DFT results

Calculations on the reaction O-VCl3* + NH3 → O-VCl2(NH2)* + HCl (co-reactant's ligand exchange; following O-H* + VCl4 → O-VCl3* + HCl; the grafted V is bonded to one O and one OH of the surface) on low-cristobalite SiO2(101) with 4.9 single silanol groups per square nanometre (periodic surface cell, 1.63 nm²) with transition-state theory on RPBE//r2SCAN+rVV10 (remark: r2SCAN+rVV10 missed its lab check on barriers; a lower path may exist) yield a common logarithm of the barrier-crossing frequency per free site, in s⁻¹, from the gas at 1 Torr and 300 °C of -4.1, a common logarithm of the barrier-crossing frequency per free site, in s⁻¹, from the gas at 1 Torr and 400 °C of -3.2, a log10 of the rate coefficient in s⁻¹ for crossing the barrier out of the adsorbed state at 100 °C of -9.5, a log10 of the rate coefficient in s⁻¹ for crossing the barrier out of the adsorbed state at 200 °C of -4.9, a log10 of the rate coefficient in s⁻¹ for crossing the barrier out of the adsorbed state at 300 °C of -1.9 and a log10 of the rate coefficient in s⁻¹ for crossing the barrier out of the adsorbed state at 400 °C of 0.2. With transition-state theory on HSE06-D3(BJ)//r2SCAN+rVV10, we obtain for the reaction GeH3SiH3(g) + H* → GeH3* + SiH4(g) (exchange with a surface group; the molecule's Ge atom gives one of its own H atoms to the leaving group, and takes the surface's) at a surface Ge atom on H-covered Ge(111) (periodic surface cell, 1.25 nm²) (remark: not checked against measurements) a common logarithm of the barrier-crossing frequency per free site, in s⁻¹, from the gas at 1 Torr and 300 °C of -7.6, a common logarithm of the barrier-crossing frequency per free site, in s⁻¹, from the gas at 1 Torr and 400 °C of -5.9, a common logarithm of the barrier-crossing frequency per free site, in s⁻¹, from the gas at 1 Torr and 500 °C of -4.7, a log10 of the rate coefficient in s⁻¹ for crossing the barrier out of the adsorbed state at 300 °C of 0.1, a log10 of the rate coefficient in s⁻¹ for crossing the barrier out of the adsorbed state at 400 °C of 2.0 and a log10 of the rate coefficient in s⁻¹ for crossing the barrier out of the adsorbed state at 500 °C of 3.5. With transition-state theory on HSE06-D3(BJ)//r2SCAN+rVV10, we obtain for the reaction SiH4(g) → SiH3* + H* (dissociative adsorption; SiH3 goes to the P atom and H to the In atom) at two bonded surface atoms (bare In and bare P) on clean InP(111)A-2×2 (1.80 nm² cell) (remark: r2SCAN+rVV10 missed its lab check on barriers) a common logarithm of the barrier-crossing frequency per free site, in s⁻¹, from the gas at 1 Torr and 400 °C of -2.2, a common logarithm of the barrier-crossing frequency per free site, in s⁻¹, from the gas at 1 Torr and 550 °C of -1.2, a common logarithm of the barrier-crossing frequency per free site, in s⁻¹, from the gas at 1 Torr and 700 °C of -0.5, a log10 of the rate coefficient in s⁻¹ for crossing the barrier out of the adsorbed state at 400 °C of 4.4, a log10 of the rate coefficient in s⁻¹ for crossing the barrier out of the adsorbed state at 550 °C of 5.7 and a log10 of the rate coefficient in s⁻¹ for crossing the barrier out of the adsorbed state at 700 °C of 6.5. With transition-state theory on r2SCAN+rVV10, we obtain for the reaction N-H* + SiH3Me → N-SiH2Me* + H2 (first ligand exchange) on (0001) surface of β-Si3N4 covered with NH2 (6.0 nm⁻²) and NH (6.0 nm⁻²) (slab area 1.50 nm² per cell) (remark: this method missed its lab check on barriers) a common logarithm of the reaction rate in s⁻¹ per open site under 1 Torr of reactant gas at 100 °C of -12.8, a common logarithm of the reaction rate in s⁻¹ per open site under 1 Torr of reactant gas at 200 °C of -9.7, a common logarithm of the reaction rate in s⁻¹ per open site under 1 Torr of reactant gas at 300 °C of -7.7, a common logarithm of the reaction rate in s⁻¹ per open site under 1 Torr of reactant gas at 400 °C of -6.2, a common logarithm of the rate coefficient in s⁻¹ for reaction from the adsorbed state at T = 100 °C of -6.8 and a common logarithm of the rate coefficient in s⁻¹ for reaction from the adsorbed state at T = 200 °C of -3.0.